Computed values

When the BaHf0.5Ti0.5O3/La0.5Y0.5ScO3 interface, strained to BaHf0.5Ti0.5O3 (001) is calculated with a dielectric-dependent hybrid+SOC, the valence band discontinuity ΔEv (positive if higher in the first layer) is -0.061 eV, the calculated energy gap of the first layer is 4.217 eV and the calculated energy gap of the second layer is 6.099 eV.
We ran r2SCAN+rVV10 on R-3m Bi2Te2Se(0001) on P21/m HfSe3(001) and found that its work of separation (WoS) is 0.29 J/m^2, its shortest film–substrate distance is 3.81 Å and its interfacial dipole energy is 0.06 eV.
When S substituting for Si at the type-A NiSi2(111)/Si(111) interface (1.95·10¹⁴ at./cm²) is calculated with HSE06 (remark: a lone dopant may differ; an idealized interface; the same calculation in r2SCAN failed its lab check), the ΦBn is 0.36 eV and the barrier height for hole injection from the contact is 0.79 eV.
When an amorphous Hf2P2O9/GaN gate stack is calculated with r2SCAN with hybrid band edges (remark: a learned potential made the glass; this method failed a lab check: barrier for electrons), the conduction-band offset ΔEc (insulator relative to the semiconductor) is 3.417 eV.
We ran r²SCAN on the Mg2Cu/AlGaN2(0001) interface and found that its interfacial energy σ is 0.21 J/m^2.
We ran r2SCAN+rVV10 with HSE06 band edges on Cu2WS4 on GaS and found that its conduction band discontinuity ΔEc (positive if higher in the top layer) is -0.315 eV.
When the tetragonal AlGaAs2(112) [zincblende (110)]/tetragonal CsAgO(110) interface is calculated with r2SCAN+rVV10, the work of separation (WoS) is 0.30 J/m^2, the shortest film–substrate distance is 3.01 Å and the interfacial dipole energy is 1.54 eV.
When the VNi3/InAlP2(001) interface is calculated with r²SCAN, the interfacial energy σ is 0.52 J/m^2.
When the A15 Cr3Si(100)/tetragonal ZnP2(001) interface is calculated with r2SCAN+rVV10 (remark: this method failed a lab check: work of separation), the work of separation (WoS) is 2.45 J/m^2.
When WSeTe on Mo0.5W0.5Se2 is calculated with r2SCAN+rVV10 with HSE06 band edges, the conduction band discontinuity ΔEc (positive if higher in the top layer) is 0.452 eV.
When interfacial carbon impurity on silicon lattice sites, Y3Si5(0001) on Si(111) (1.3·10¹⁴ at./cm²) is calculated with r²SCAN (remark: another sort of site lies lower; an idealized interface; this method failed its lab check), the energy at the Si site in the second atomic layer of Y3Si5 relative to the main interface site is 0.54 eV, the energy for Si-site substitution in the Y3Si5 interior with respect to the main interfacial site is 0.57 eV and the E(interstitial in Y3Si5 bulk) − E(main interface site) is 0.23 eV.
When P63/mmc CaIn2P2(0001) on I4/mmm Li2CN2(101) is calculated with r2SCAN+rVV10 with HSE06 band edges, the valence band discontinuity ΔEv (positive if higher in the film) is 2.78 eV and the conduction band discontinuity ΔEc (positive if higher in the film) is -1.00 eV.
When monolayer WSe2 in contact with NbSe2 is calculated with r2SCAN+rVV10, the energy per unit area to separate the interface into unrelaxed slabs is 0.310 J/m^2, the interfacial separation d_int is 3.417 Å, the contact work function is 5.799 eV and the ΔE_vac on adding the sheet is -0.473 eV.
When the fcc Au(110)/cubic MgAl2O4(110) interface is calculated with r2SCAN+rVV10, the shortest film–substrate distance is 2.21 Å and the interfacial dipole energy is 0.35 eV.
We ran r2SCAN+rVV10 on F-43m GaN(111)A on P63mc ZnO(0001)B and found that its work of separation (WoS) is 4.55 J/m^2 and its shortest film–substrate distance is 1.90 Å.
When the La3Mo–amorphous SiO2 interface is calculated with r²SCAN (remark: a learned potential made the glass), the Φm,eff is 3.196 eV and the metal work function after separation from the dielectric is 2.659 eV.
When the tetragonal Ca2ZnN2(110)/α-BiTaO4(110) interface is calculated with r2SCAN+rVV10, the work of separation (WoS) is 1.65 J/m^2, the shortest film–substrate distance is 1.99 Å and the interfacial dipole energy is -1.35 eV.
When Fm-3m NbN(100) on P4/mmm TiAlN2(001) [rock salt (100)] is calculated with r2SCAN+rVV10, the work of separation (WoS) is 1.75 J/m^2, the shortest film–substrate distance is 2.11 Å and the contact potential across the interface is 1.61 eV.
When the cubic BaF2(111)/fluorite-type NiSi2(111) interface is calculated with r2SCAN+rVV10 (remark: this method missed its lab check), the static relative permittivity of the film normal to the interface is 7.41.
When the Ta3Co–amorphous HfSiO4 interface is calculated with r²SCAN (remark: a learned potential made the glass; this method failed a lab check: effective work function on HfO₂), the Φm,eff is 4.167 eV.
We ran r2SCAN with hybrid band edges on an amorphous Sr0.8In0.2O1.1/4H-SiC gate stack (remark: a learned potential made the glass) and found that its valence-band offset ΔEv (hole barrier) is 2.082 eV.
We ran HSE06 on tetragonal AgAlSe2(103) with a tetragonal AgInS2(103) overlayer, lattice match 4 (remark: not checked against measurements) and found that its valence band discontinuity ΔEv (positive if higher in the film) is -0.09 eV and its conduction band discontinuity ΔEc (positive if higher in the film) is -0.94 eV.
We ran r2SCAN with HSE06 band edges on the Hf3Sb–amorphous HfO2 interface (remark: a learned potential made the glass; doubtful) and found that its hole injection barrier is 4.458 eV.
We ran r2SCAN with HSE06 band edges on Er3Si5 on Si(001), with segregated Pd (remark: this method failed its lab check; 4f levels left out) and found that its electron injection barrier is 0.23 eV and its hole injection barrier is 0.89 eV.